First-principles data

[PET-MAD-S 1.6 (machine-learned potential)] Cu3Se2 (space group Cm), neutral Cu vacancy (7-fold site), 30-atom cell, Cu-rich: E_form = 0.56 eV